Simulation summary

compound, space group, functional, K0 [GPa]
Ba4Se3S, "Cmmm, No. 65", r2SCAN+rVV10, 42
AgF2, "Cmce, No. 64", r2SCAN+rVV10, 63
Ca3Pt6Si2, Im-3m, r2SCAN, 133
ScMg4Pt15, "P4/mmm, No. 123", r2SCAN, 208
SrCa3Mg, "Pm-3m, No. 221", r2SCAN, 18
MnNbS5, "P21/m, No. 11", r2SCAN+rVV10, 35
Cr2C, "Pnnm, No. 58", r2SCAN, 129
LaZn3, "Cmcm, No. 63", r2SCAN, 63